Crystal; System; Functional; Remark; Result
a-SiO2 surface at a coverage of 4.1 OH/nm²; "band of the Si-O stretch of OH bonded to Si (the lower in wavenumber of 2 such; 2 modes per cell) at the reacting site after the step O-H* + SiMe3(OMe) → O-SiMe2(OMe)* + CH4, A_cell = 1.5 nm²"; rev-vdW-DF2; "one small patch, and a learned potential made the glass; the product may have lower forms"; mean length of the stretching bonds 1.634 Å
β-Si3N4(0001) (NH2: 6.0/nm², NH: 6.0/nm²); "reaction N-SiHCl2* + N → N-SiCl2* + NH (hydrogen abstraction by a radical; following N-H* + SiHCl3 → N-SiHCl2* + HCl; the grafted Si is bonded to one NH of the surface), lateral cell size 1.50 nm²"; r2SCAN+rVV10; -; "zero-point correction to the activation barrier (from the adsorbed state) -0.11 eV; zero-point correction to the transition-state energy (relative to the separated reactants) -0.10 eV; zero-point correction to the reaction energy (from the separated reactants to the separated products) -0.05 eV"
additional rhenium atom in the amorphous Ir45Ta55 matrix; inserted into the largest voids, then relaxed, average over sites; RPBE on r2SCAN geometries; "not checked against measurements; a learned potential made the glass"; "solution energy (against bulk Re) 0.55 eV; solution energy at the easiest hop's saddle (against bulk Re) 2.04 eV"
gaseous CHF=CF; name: 1,2-difluorovinyl radical; G0W0@ωB97X-D3(BJ)//ωB97X-D3(BJ); not checked against measurements; "binding energy of occupied level 1 (counted from the highest, with levels of like energy grouped) 10.6 eV; binding energy of occupied level 2 (counted from the highest, with levels of like energy grouped) 10.9 eV; binding energy of occupied level 3 (counted from the highest, with levels of like energy grouped) 11.6 eV; binding energy of occupied level 4 (counted from the highest, with levels of like energy grouped) 14.9 eV; binding energy of occupied level 5 (counted from the highest, with levels of like energy grouped) 16.8 eV; binding energy of occupied level 6 (counted from the highest, with levels of like energy grouped) 17.7 eV"
Si–O bond cleavage by H3PO4 in the low-k organosilicate cluster model Si(CH3)F2-OSiH3 in aqueous solution; associative attack at 1 molar etchant, with 3 more water molecules included explicitly; ωB97M-V/SMD//B3LYP-D4; this method missed its lab check; "electronic energy of the reactant complex relative to the separated reactants -28.2 kJ/mol; electronic energy of the first transition state relative to the separated reactants (Si-O forms) -18.7 kJ/mol; electronic energy of the first intermediate relative to the separated reactants (adduct) -21.5 kJ/mol; electronic energy of the second transition state relative to the separated reactants (H transfer) 1.8 kJ/mol; electronic energy of the second intermediate relative to the separated reactants (adduct) -11.0 kJ/mol; electronic energy of the third transition state relative to the separated reactants (Si-O breaks) -10.3 kJ/mol"
monoclinic HfO2; (H(i)–Ba(Hf)) defect complex, total magnetic moment 1 μB for q = 0 and 0 μB for q = -1, metastable configuration at q = -1; r2SCAN + one-dimensional multiphonon theory with HSE06 coupling; "one charge is never the lowest (negative U); the host also self-traps holes; from an extrapolated curve; near or past the s-wave limit, so it only shows fast capture; such values missed their lab check badly, and real capture can be far faster"; direct multiphonon capture cross-section at 300 K (hole capture at charge -1) 2.6e-14 cm²
transition state of the gas-phase reaction Hf(N(CH3)2)3Cp + Si(NH2)4 → Hf(N(CH3)2)2(NH2)Cp + Si(NH2)3(N(CH3)2); "singlet path, step 1 of 2; second reactant: a molecular model of an amino group; surface modeled: silicon nitride"; ωB97X-D3(BJ); -; "Hf-N distance (bond that the reaction breaks) 2.15 Å; Hf-N Mayer bond order (bond that the reaction breaks) 0.85; Si-N distance (bond that the reaction breaks) 1.76 Å; Si-N Mayer bond order (bond that the reaction breaks) 1.02; Hf-N distance (bond that the reaction forms) 2.47 Å; Hf-N Mayer bond order (bond that the reaction forms) 0.40"
amorphous oxide with a metal composition of In:Ga:Zn = 2:1:3; In atom (bonded to 4 O at 2.04 to 2.10 Å), non-defective cell, melt-quench realization 3; r2SCAN with semicore states; "such values missed their lab check, which had only other elements; a learned potential made the glass"; quadrupole coupling C_Q of ¹¹⁵In -176 MHz